First-principles data

When hexagonal Ir6YGe3Si (space group P-6m2, #187) is calculated with r2SCAN, the main component V_zz of the EFG tensor at Y is -4.31 ×10²¹ V/m², the η_Q(Y) is 0.00, the main component V_zz of the EFG tensor at Ge is 7.08 ×10²¹ V/m², the η_Q(Ge) is 0.86, the absolute value of the nuclear quadrupole coupling constant of germanium is 33.5 MHz and the Ge NQR frequency ν_NQR (highest line) is 5.24 MHz.